Calculated properties

[r²SCAN] monoclinic HgCd₅O₆ [C2/m], neutral missing oxygen atom, O-rich chemical potentials: formation energy = 2.06 eV
[r²SCAN] triclinic ZrTi₂O₆ [P1], neutral missing oxygen atom, O-rich chemical potentials: formation energy = 5.46 eV
[r²SCAN] orthorhombic LiAlTiO₄ [Imma], neutral missing oxygen atom, O-rich chemical potentials: formation energy = 6.13 eV
[r²SCAN] HoPtAs [P63/mmc], neutral Ho vacancy, Ho-rich: formation energy = 4.12 eV
[r²SCAN] orthorhombic AcCoC₂ [Amm2], neutral missing carbon atom, C-rich chemical potentials: formation energy = 1.29 eV
[r2SCAN+rVV10] hexagonal ordered LaTe₀.₂₅S₀.₇₅ [P6₃/mmc], neutral missing sulfur atom, S-rich chemical potentials: formation energy = 5.26 eV
[r²SCAN] cubic Co₅O₈ [F4̄3m], neutral missing oxygen atom, O-rich chemical potentials: formation energy = 2.49 eV
[r²SCAN] orthorhombic CoNi₂ [Immm], neutral missing nickel atom, Ni-rich chemical potentials: formation energy = 1.67 eV